Simulation summary

the reactant complex of the gas-phase reaction Si(OCH3)3(CH2CH2CH3) + SiH(OSiH3)3 → Si(OCH3)2(CH2CH2CH3)(Si(OSiH3)3) + CH3OH, singlet; second reactant: a molecular model of a hydride; surface modeled: silica | ωB97X-D3(BJ) | separation of the hydrogen and oxygen atoms between which the reaction forms a bond 2.82 Å | Mayer bond order of the H–O bond formed in the reaction 0.00
reactant complex of the gas-phase reaction CH3C(O)OH + Si(OCH3)(OSiH3)3 → CH3OH + Si(OSiH3)3(OC(O)(CH3)), singlet; second reactant: a molecular model of a methoxy group; surface modeled: silica | ωB97X-D3(BJ) | H-O internuclear distance for the bond broken in going from reactants to products 0.99 Å | hydrogen-oxygen bond order from Mayer analysis for the bond that the reaction breaks 0.92 | Si-O internuclear distance for the bond broken in going from reactants to products 1.65 Å | silicon-oxygen bond order from Mayer analysis for the bond that the reaction breaks 1.09 | separation of the hydrogen and oxygen atoms between which the reaction forms a bond 1.71 Å | Mayer bond order of the H–O bond formed in the reaction 0.08
transition state of the gas-phase reaction MoCp2 + HOSiH2OSiH2OH → MoH(OSiH2OSiH2OH)Cp2, singlet path; second reactant: a molecular model of a pair of neighbouring silanols; surface modeled: silica | ωB97X-D3(BJ) | r(H–O) for the bond being broken 1.24 Å | MBO(H–O) for the breaking bond 0.40 | r_Mo–H (forming bond) 1.78 Å | BO_Mayer(Mo–H) of the forming bond 0.46 | r_Mo–O (forming bond) 2.21 Å | BO_Mayer(Mo–O) of the forming bond 0.30
pre-reaction complex for the gas-phase reaction MoO<sub>2</sub>Br<sub>2</sub> + C<sub>6</sub>H<sub>5</sub>OH → MoO(OC<sub>6</sub>H<sub>5</sub>)(OH)Br<sub>2</sub>, singlet; second reactant: a molecular model of a phenolic hydroxyl; surface modeled: an oxidised carbon mask, or a resist | ωB97X-D3(BJ) | H-O internuclear distance for the bond broken in going from reactants to products 0.97 Å | hydrogen-oxygen bond order from Mayer analysis for the bond that the reaction breaks 0.93 | separation of the molybdenum and oxygen atoms between which the reaction forms a bond 2.59 Å | Mayer bond order of the Mo–O bond formed in the reaction 0.17 | separation of the hydrogen and oxygen atoms between which the reaction forms a bond 2.46 Å | Mayer bond order of the H–O bond formed in the reaction 0.00
the product complex of the gas-phase silylation Cu(dmap)2 + SiH4 → Cu(SiH3)(dmap) + Hdmap, doublet; Hdmap: 1-dimethylamino-2-propanol, dmap: 1-dimethylamino-2-propoxide | ωB97X-D3(BJ) | separation of the hydrogen and oxygen atoms between which the reaction forms a bond 0.97 Å | Mayer bond order of the H–O bond formed in the reaction 0.94
the reactant complex of the gas-phase reaction Hf(CH3O)3Cp + Si(NH2)4 → Hf(NHSi(NH2)3)(CH3O)2Cp + CH3OH, singlet; second reactant: a molecular model of an amino group; surface modeled: silicon nitride | ωB97X-D3(BJ) | separation of the hydrogen and oxygen atoms between which the reaction forms a bond 2.43 Å | Mayer bond order of the H–O bond formed in the reaction 0.00
transition state of the gas-phase reaction CH3C(O)OH + SiH(NH2)3 → H2 + Si(NH2)3(OC(O)(CH3)), singlet path; second reactant: a molecular model of a hydride on nitride; surface modeled: silicon nitride | ωB97X-D3(BJ) | r(H–O) for the bond being broken 1.07 Å | MBO(H–O) for the breaking bond 0.68 | r(Si–H) for the bond being broken 1.64 Å | MBO(Si–H) for the breaking bond 0.61 | incipient H–H bond length 1.19 Å | Mayer BO (H-H, forming) 0.29
transition state of the gas-phase reaction Mo(cyclo[CH2CHCHCHCHCHCH])(CO)2 + HOSiH2OSiH2OH → MoH(cyclo[CH2CHCHCHCHCHCH])(OSiH2OSiH2OH)(CO)2, singlet path; second reactant: a molecular model of a pair of neighbouring silanols; surface modeled: silica | ωB97X-D3(BJ) | r(H–O) for the bond being broken 1.40 Å | MBO(H–O) for the breaking bond 0.23 | r_Mo–H (forming bond) 1.70 Å | BO_Mayer(Mo–H) of the forming bond 0.56 | r_Mo–O (forming bond) 2.22 Å | BO_Mayer(Mo–O) of the forming bond 0.32
the gas-phase addition MoO2I2 + H2O → MoO(OH)2I2 | ωB97X-D3(BJ) | interatomic distance of the former H–O bond in the product 4.15 Å | Mayer bond order of the broken H-O bond in the product 0.00 | new Mo–O bond length in the product 1.85 Å | Mo-O Mayer BO (bond formed, product) 1.12 | new H–O bond length in the product 0.97 Å | H-O Mayer BO (bond formed, product) 0.94
the reactant complex of the gas-phase protolysis Ir(acac)(cod) + N2H4 → Ir(NH2NH)(cod) + Hacac, singlet; Hacac: acetylacetone (enol), acac: acetylacetonate, cod: 1,5-cyclooctadiene | ωB97X-D3(BJ) | separation of the hydrogen and oxygen atoms between which the reaction forms a bond 2.12 Å | Mayer bond order of the H–O bond formed in the reaction 0.03
transition state of the gas-phase reaction Hf(CH3O)3Cp + SiH(OSiH3)3 → Hf(Si(OSiH3)3)(CH3O)2Cp + CH3OH, singlet path; second reactant: a molecular model of a hydride; surface modeled: silica | ωB97X-D3(BJ) | r_H–O (forming bond) 1.20 Å | BO_Mayer(H–O) of the forming bond 0.41
gas-phase reaction CH3CH2OH + Si(O)(OSiH3)2 → Si(OH)(OSiH3)2(OCH2CH3), second reactant: a molecular model of a silanone, which is an Si=O; surface modeled: silica | ωB97X-D3(BJ) | length of the reacting H–O bond in the first reactant 0.96 Å | BO_Mayer(H–O) of the reacting bond in reactant 1 0.98
gas-phase reaction Al(CH3CH(CH3)O)(CH3)2 + SiH(OSiH3)3 → Al(Si(OSiH3)3)(CH3)2 + CH3CH(CH3)OH, second reactant: a molecular model of a hydride; surface modeled: silica | ωB97X-D3(BJ) | H–O internuclear separation for the new bond in the second-listed product 0.96 Å | MBO of the newly formed H–O bond in product 2 0.98
transition state for CH<sub>3</sub>CH<sub>2</sub>OH + Si(OH)(OSiH<sub>3</sub>)<sub>3</sub> → H<sub>2</sub>O + Si(OSiH<sub>3</sub>)<sub>3</sub>(OCH<sub>2</sub>CH<sub>3</sub>) in the gas phase, singlet path; second reactant: a molecular model of a lone silanol; surface modeled: silica | ωB97X-D3(BJ) | r(H–O) for the bond being broken 1.13 Å | MBO(H–O) for the breaking bond 0.54 | r(Si–O) for the bond being broken 1.89 Å | MBO(Si–O) for the breaking bond 0.84 | r_H–O (forming bond) 1.31 Å | BO_Mayer(H–O) of the forming bond 0.36
product complex of the gas-phase protolysis Cu(acac)2 + HCl → Cu(acac)Cl + Hacac, doublet; Hacac: acetylacetone (enol), acac: acetylacetonate | ωB97X-D3(BJ) | separation of the hydrogen and oxygen atoms between which the reaction forms a bond 1.00 Å | Mayer bond order of the H–O bond formed in the reaction 0.90
reactant complex of the gas-phase protolysis Pt(acac)2 + CH3OH → Pt(CH3O)(acac) + Hacac, singlet; Hacac: acetylacetone (enol), acac: acetylacetonate | ωB97X-D3(BJ) | separation of the hydrogen and oxygen atoms between which the reaction forms a bond 2.26 Å | Mayer bond order of the H–O bond formed in the reaction 0.00
gas-phase reaction MoOCl4 + C6H5OH → Mo(OC6H5)(OH)Cl4, second reactant: a molecular model of a phenolic hydroxyl; surface modeled: an oxidised carbon mask, or a resist | ωB97X-D3(BJ) | interatomic distance of the former H–O bond in the product 3.40 Å | Mayer bond order of the broken H-O bond in the product 0.00 | new Mo–O bond length in the product 1.81 Å | Mo-O Mayer BO (bond formed, product) 1.07 | new H–O bond length in the product 0.97 Å | H-O Mayer BO (bond formed, product) 0.92
the reactant complex of the gas-phase reaction Ru(dmbd)(CO)2 + Si(OH)(NH2)3 → RuH(OSi(NH2)3)(dmbd)(CO)2, singlet; second reactant: a molecular model of a silanol on nitride; surface modeled: silicon nitride; dmbd: 2,3-dimethylbutadiene | ωB97X-D3(BJ) | H-O internuclear distance for the bond broken in going from reactants to products 0.97 Å | hydrogen-oxygen bond order from Mayer analysis for the bond that the reaction breaks 0.89 | separation of the ruthenium and hydrogen atoms between which the reaction forms a bond 2.89 Å | Mayer bond order of the Ru–H bond formed in the reaction 0.00 | separation of the ruthenium and oxygen atoms between which the reaction forms a bond 3.51 Å | Mayer bond order of the Ru–O bond formed in the reaction 0.00
transition state for Si(OCH<sub>3</sub>)<sub>3</sub>(CH<sub>2</sub>CH<sub>2</sub>CH<sub>3</sub>) + SiH<sub>3</sub>OH → Si(OCH<sub>3</sub>)<sub>2</sub>(OSiH<sub>3</sub>)(CH<sub>2</sub>CH<sub>2</sub>CH<sub>3</sub>) + CH<sub>3</sub>OH in the gas phase, singlet path; second reactant: a molecular model of a lone silanol, in its smallest model; surface modeled: silica | ωB97X-D3(BJ) | r_H–O (forming bond) 1.14 Å | BO_Mayer(H–O) of the forming bond 0.56
pre-reaction complex of the gas-phase reaction Si(CH<sub>3</sub>)<sub>3</sub>(OCH<sub>3</sub>) + Si(OOH)(OSiH<sub>3</sub>)<sub>3</sub> → Si(CH<sub>3</sub>)<sub>3</sub>(OOSi(OSiH<sub>3</sub>)<sub>3</sub>) + CH<sub>3</sub>OH, singlet; second reactant: a molecular model of a hydroperoxide; surface modeled: silica | ωB97X-D3(BJ) | separation of the hydrogen and oxygen atoms between which the reaction forms a bond 1.74 Å | Mayer bond order of the H–O bond formed in the reaction 0.08
the reactant complex of the gas-phase reaction CH3C(O)OH + cyclo[NHSiH2NHSiH2] → CH3C(O)OSiH2NHSiH2NH2, singlet; second reactant: a molecular model of a silazane ring of two Si; surface modeled: silicon nitride | ωB97X-D3(BJ) | H-O internuclear distance for the bond broken in going from reactants to products 1.00 Å | hydrogen-oxygen bond order from Mayer analysis for the bond that the reaction breaks 0.90 | Si-N internuclear distance for the bond broken in going from reactants to products 1.77 Å | silicon-nitrogen bond order from Mayer analysis for the bond that the reaction breaks 0.97 | separation of the hydrogen and nitrogen atoms between which the reaction forms a bond 1.81 Å | Mayer bond order of the H–N bond formed in the reaction 0.13
reactant complex of the gas-phase reaction Ru(chd)(CO)2 + Si(OH)(OSiH3)3 → RuH(OSi(OSiH3)3)(chd)(CO)2, singlet; second reactant: a molecular model of a lone silanol; surface modeled: silica; chd: 1,3-cyclohexadiene | ωB97X-D3(BJ) | H-O internuclear distance for the bond broken in going from reactants to products 0.96 Å | hydrogen-oxygen bond order from Mayer analysis for the bond that the reaction breaks 0.92 | separation of the ruthenium and hydrogen atoms between which the reaction forms a bond 4.26 Å | Mayer bond order of the Ru–H bond formed in the reaction 0.00 | separation of the ruthenium and oxygen atoms between which the reaction forms a bond 4.14 Å | Mayer bond order of the Ru–O bond formed in the reaction 0.00
gas-phase reaction Ru(tmm)(CO)2 + Si(OH)(NH2)3 → RuH(OSi(NH2)3)(tmm)(CO)2, second reactant: a molecular model of a silanol on nitride; surface modeled: silicon nitride; tmm: trimethylenemethane | ωB97X-D3(BJ) (remark: the new group bends back onto the metal, which a surface may not allow; a species has a lower, rearranged form; a species is a high-lying triplet, not what would really form) | interatomic distance of the former H–O bond in the product 2.68 Å | Mayer bond order of the broken H-O bond in the product 0.00
transition state of the gas-phase reaction CoCp(CO) + SiH3OH → CoH(OSiH3)Cp(CO), triplet path; second reactant: a molecular model of a lone silanol, in its smallest model; surface modeled: silica | ωB97X-D3(BJ) | r(H–O) for the bond being broken 1.58 Å | MBO(H–O) for the breaking bond 0.14 | r_Co–H (forming bond) 1.47 Å | BO_Mayer(Co–H) of the forming bond 0.67 | r_Co–O (forming bond) 1.94 Å | BO_Mayer(Co–O) of the forming bond 0.63